First-principles data

BaIn4Bi2 (space group C2/m) was studied in N12, where its formation energy from the elements equals -0.2 eV atom⁻¹.

Within r2SCAN meta-GGA, BaCu₂TiS₃Se (space group P1, #1) is found to have a formation energy from the elements of -1.3 eV atom⁻¹.

La₂ZnGe (space group Fm3̄m, #225) was studied in r2SCAN meta-GGA, where its formation energy from the elements equals -0.6 eV atom⁻¹.

W₄S₆TeSe (space group Cm, #8) was studied in RPA@r2SCAN, where its formation energy from the elements equals -0.8 eV atom⁻¹.

Within PET-OMAD-S (machine-learned potential), AuSn₂In (space group P4/mmm, #123) is found to have a formation energy from the elements of 0.0 eV atom⁻¹.

stannic sulfide (space group R3̄m, #166) was studied in rVV10, where its formation energy from the elements equals -0.5 eV atom⁻¹. As measured, SnS2 (trigonal, P-3m1) has a formation enthalpy of -168 kJ/mol.

Within DFT-LDA, Na₂WO₂F₄ (space group C2/m, #12) (remark: doubtful: it includes the strain energy of another functional's geometry) is found to have a formation energy from the elements of -2.6 eV atom⁻¹.

Within r2SCAN+D3(BJ), Ca2CdIBr5 (space group Cm) is found to have a formation energy from the elements of -2.0 eV atom⁻¹.

Within r2SCAN meta-GGA, Ti₂NbGe₃ (space group P6̄m2, #187) is found to have a formation energy from the elements of -0.4 eV atom⁻¹.

Within r2SCAN meta-GGA, Li₂Mg₂TlGaO₆ (space group C2, #5) is found to have a formation energy from the elements of -2.1 eV atom⁻¹.

Within vdW-DF3-opt2, discandium trisulfide (space group Fddd, #70) (remark: doubtful: it includes the strain energy of another functional's geometry) is found to have a formation energy from the elements of -2.1 eV atom⁻¹. Experimentally, it has a formation enthalpy of -1171.5 kJ/mol (298 K).

Al₃Au₄Zn (space group P4/mmm, #123) was studied in PBEsol+D3(BJ) (remark: doubtful: it includes the strain energy of another functional's geometry), where its formation energy from the elements equals -0.3 eV atom⁻¹.

Within PET-MAD-S 1.6 (machine-learned potential), Al₇P₂As₃Sb₂ (space group R3m, #160) is found to have a formation energy from the elements of -0.5 eV atom⁻¹.

Cd₄HgSe₅ (space group I4̄, #82) was studied in MS1 (remark: doubtful: it includes the strain energy of another functional's geometry), where its formation energy from the elements equals -0.5 eV atom⁻¹.

MgZn₂SSeTe (space group P1, #1) was studied in r2SCAN meta-GGA, where its formation energy from the elements equals -1.0 eV atom⁻¹.

Mg2Zn4S5Se (space group Pmm2) was studied in r2SCAN meta-GGA, where its formation energy from the elements equals -1.0 eV atom⁻¹.

Within MACE-MPA-0 (machine-learned potential), Pt₂Si₂S₃O₃ (space group Cm, #8) (remark: doubtful: it includes the strain energy of another functional's geometry) is found to have a formation energy from the elements of -1.1 eV atom⁻¹.

AgPdSn (space group R3̄m, #166) was studied in r2SCAN meta-GGA, where its formation energy from the elements equals -0.2 eV atom⁻¹.

AlB2-type BaGa₂ was studied in r2SCAN meta-GGA, where its formation energy from the elements equals -0.6 eV atom⁻¹.

Within MACE-MPA-0 (machine-learned potential), Sc₂ZnO₄ (space group R3m, #160) is found to have a formation energy from the elements of -3.0 eV atom⁻¹.

Within r2SCAN meta-GGA, Sc₂S₂Te (space group Immm, #71) is found to have a formation energy from the elements of -1.9 eV atom⁻¹.

AlB₄N₄P (space group R3m, #160) was studied in HSE06 hybrid DFT, where its formation energy from the elements equals -0.7 eV atom⁻¹.

Within r2SCAN+rVV10, Ta3Pt (space group Pm-3n) is found to have a formation energy from the elements of -0.5 eV atom⁻¹.

Fe₂Co (space group Fd3̄m, #227) was studied in DFT (PBEsol), where its formation energy from the elements equals 0.2 eV atom⁻¹.